- hydroxylated (1̄11) face of monoclinic-phase HfO₂ with singly coordinated OH at 2.3 nm⁻² and bridging OH at 2.3 nm⁻², band of the torsion of CH3 bonded to N (mixed with the torsion of CH3 bonded to Si; the lower in wavenumber of 2 such; one mode per cell) at the reacting site after the step O-H* + SiMe2(NMe2)2 → O-SiMe2(NMe2)* + HNMe2, supercell cross-section 1.3 nm²: r2SCAN+rVV10 (remark: the product may have lower forms) portion of the band attributable to the stated motion 41 %
- α-cristobalite SiO₂(101) surface with 4.9 single silanol groups per nm², band of the bend of OH bonded to Hf and Si (the lower in wavenumber of 2 such; one mode per cell) at the reacting site before the step Hf-O-H* + ZrCl4 → Hf-O-ZrCl3* + HCl (earlier: HfCl4 binds at O-H and loses Cl as HCl, then H2O replaces the grafted group's Cl with OH, releasing HCl (three times)), supercell cross-section 1.6 nm²: r2SCAN+rVV10 (remark: less sure, as it couples to atoms that were held) portion of the band attributable to the stated motion 60 %
- β-Si₃N₄(0001) with NH₂ and NH coverages of 6.0 and 6.0 nm⁻², band of the skeletal bend at CH bonded to two C and Hf (mixed with the skeletal bend at Hf bonded to five C and three N; bend of CH bonded to two C and Hf; the higher in wavenumber of 2 such; 2 modes per cell) at the reacting site after the step N-H* + HfCp(NMe2)3 → N-Hf(C5H5)(NMe2)2* + HNMe2, supercell cross-section 1.5 nm²: r2SCAN+rVV10 (remark: the product may have lower forms) portion of the band attributable to the stated motion 56 %
- hydroxyl-covered wurtzite-type ZnO(0001) with 5.6 bridged OH groups per nm², band of the bend of OH bonded to Mo and Zn (the lower in wavenumber of 2 such; one mode per cell) at the reacting site after the step O-H* + MoO2Cl2 → O-MoO2Cl* + HCl, supercell cross-section 1.1 nm²: r2SCAN+rVV10 (remark: the slab has an unscreened polarization field; the product may have lower forms) portion of the band attributable to the stated motion 75 %
- Si(100)-(2×1), with one NH2 and one H on each dimer, and every NH2 on the same side of the row, band of the wag of NH2 bonded to Si (mixed with the Si-N stretch of NH2 bonded to Si; 2 modes per cell) at the reacting site after the step N-H* + HfCl4 → N-HfCl3* + HCl, 1.2 nm² cell: r2SCAN+rVV10 (remark: the product may have lower forms) portion of the band attributable to the stated motion 59 %
- 4H-SiC(0001), with one OH on each top Si atom, band of the rock of CH3 bonded to Si (mixed with the Si-O stretch of OH bonded to Si; the highest in wavenumber of 3 such; 4 modes per cell) at the reacting site after the step O-H* + SiMe3(NMe2) → O-SiMe3* + HNMe2, 1.0 nm² cell: r2SCAN+rVV10 (remark: an idealized termination; the product may have lower forms) portion of the band attributable to the stated motion 60 %
- otherwise H-covered Ge(110), band of the bend of GeH bonded to three Ge (mixed with the wag of AsH2 bonded to Ge; 5 modes per cell) at the reacting site after the step AsH3(g) → AsH2* + H* (at two bonded surface atoms (bare Ge and bare Ge)), 1.4 nm² cell: r2SCAN+rVV10 (remark: the product may have lower forms) portion of the band attributable to the stated motion 79 %
- hydroxylated α-Al2O3(0001), with 15.3 bridging OH per nm², band of the Al-O stretch of OH bonded to two Al and Hf (mixed with the motion of the slab's own bonds; Hf-O stretch of OH bonded to Hf; one mode per cell) at the reacting site after the step O-HfCl3* + H2O → O-HfCl2(OH)* + HCl (earlier: HfCl4 binds at O-H and loses Cl as HCl), 1.4 nm² cell: r2SCAN+rVV10 (remark: the product may have lower forms; less sure, as it couples to atoms that were held) portion of the band attributable to the stated motion 21 %
- bare Cu(111), band of the rock of CH3 bonded to C (mixed with the C-C stretch of CH3 bonded to C; one mode per cell) at the reacting site after the step EtSH → SEt* + H* (EtSH dissociates at a bond to H), 0.9 nm² cell: r2SCAN+rVV10 (remark: the product may have lower forms) portion of the band attributable to the stated motion 55 %
- bare AlN(10-10), band of the rock of CH3 bonded to Si (the 3rd highest in wavenumber of 3 such; one mode per cell) at the reacting site after the step SiMe3(NMe2) → SiMe3* + NMe2*, supercell cross-section 0.9 nm²: r2SCAN+rVV10 (remark: the product may have lower forms) portion of the band attributable to the stated motion 67 %
- NH₂/H-terminated GaN(101̄0) (one NH₂ on each surface Ga, one H on each surface N), band of the antisymmetric Ga-N stretch of NH bonded to three Ga (mixed with the skeletal bend at NH bonded to three Ga; skeletal bend at Ga bonded to four N; 11 modes per cell), supercell cross-section 1.0 nm²: r2SCAN+rVV10 (remark: less sure, as it couples to atoms that were held) portion of the band attributable to the stated motion 54 %
- bare ruthenium (0001) substrate, band of the rock of CH3 bonded to N (mixed with the antisymmetric N-C stretch of CH3 bonded to N; the 2nd highest in wavenumber of 4 such; 13 modes per cell) at the reacting site after the step Hf(NMe2)4 → Hf(NMe2)3* + NMe2*, supercell cross-section 1.0 nm²: r2SCAN+rVV10 (remark: the product may have lower forms) portion of the band attributable to the stated motion 74 %